Formula, Theory, Remark, Density of the dielectric [g/cc], High-frequency dielectric constant of the insulator
InAlAs₂ channel with an amorphous Ta₂O₅ dielectric, r2SCAN, a learned potential made the glass; this method failed its lab check, 6.855, 3.909
GaN channel with an amorphous Si₀.₇B₀.₃O₁.₈₅ dielectric, r2SCAN, a learned potential made the glass, 2.131, 2.112
amorphous La0.9Si0.1O1.55 on Si3Ge, r2SCAN, a learned potential made the glass; this method failed its lab check, 5.859, 4.003
4H-SiC channel with an amorphous Dy₀.₇Si₀.₃O₁.₆₅ dielectric, r2SCAN, a learned potential made the glass, 6.692, 3.340
4H-SiC channel with an amorphous Sc₀.₆Mg₀.₄O₁.₁₁N₀.₁₂ dielectric, r2SCAN, a learned potential made the glass, 3.373, 3.903
GaN channel with an amorphous Si₀.₆Hf₀.₄O₁.₄₅N₀.₃₆ dielectric, r2SCAN, a learned potential made the glass, 4.781, 3.080
GaN channel with an amorphous Al₀.₅Y₀.₅O₁.₂₉N₀.₁₄ dielectric, r2SCAN, a learned potential made the glass, 4.053, 3.421
Ge channel with an amorphous Y₀.₇Sc₀.₃O₁.₀₉N₀.₂₇ dielectric, r2SCAN, a learned potential made the glass; this method failed its lab check, 4.616, 4.449
GaN channel with an amorphous Tb₀.₇B₀.₃O₁.₅ dielectric, r2SCAN, a learned potential made the glass, 6.713, 3.435
GaN channel with an amorphous Zr₀.₉Hf₀.₁O₂ dielectric, r2SCAN, a learned potential made the glass, 5.627, 4.476
1L MoTe₂ channel with an amorphous Si₀.₈Ti₀.₂O₂ dielectric, r2SCAN, a learned potential made the glass; this method failed its lab check, 2.360, 2.444
Si channel with an amorphous Lu₂Zn₂O₅ dielectric, r2SCAN, a learned potential made the glass; this method failed its lab check, 7.902, 3.849